First-principles data

* ordered Mg0.5Cd0.5Se [#186], on the lattice of MgZnSe2: PBE lowest zone-center optical phonon frequency (negative if imaginary) 23.58 1/cm
* KBiHf2O6 [#123]: PBE calculated band gap 2.20 eV
* CoNiSnSi [#99]: AM05 volume 13.5 A^3/atom
* ordered Ge0.25Si0.75O2 [#5], -2% biaxial strain in the (100) plane: HSE06@PBE calculated minimum vertical band gap 6.938 eV
* MoTe2, sheet, +3% biaxial strain in its plane: PBE E_vac − E_CBM 4.15 eV
* TaVB2 [#166]: PBE crystallographic density D_x 9.544 g/cm^3, mean NN distance 2.200 Å, unit-cell parameter a 3.162 Å, length of lattice vector c 15.28 Å, avg. NN distance at the B site (6 neighbors) 2.227 Å
* BaPtIn [#187]: RPBE near-Fermi-level density of states (DOS, window half-width ≈ 0.2 eV) 0.745 states/eV per atom, mean Fermi speed 4.434 10⁵ m/s
* Ge4NH4I, two-dimensional crystal: r2SCAN (remark: doubtful) E_vac − E_CBM 3.34 eV
* CoPtAl2 [#123]: PET-OMat-S (machine-learned potential) second-order elastic constant C44 99.56 GPa, ν_H 0.383
* Zr2CuAuIn [Cmmm]: r2SCAN near-Fermi-level density of states (DOS, window half-width ≈ 0.2 eV) 0.570 states/eV per atom
* Hf3V3C4 [#156]: r2SCAN+rVV10 near-Fermi-level density of states (DOS, window half-width ≈ 0.2 eV) 0.354 states/eV per atom
* CoAgSn2 [#164]: AM05+SOC calculated band gap 0.00 eV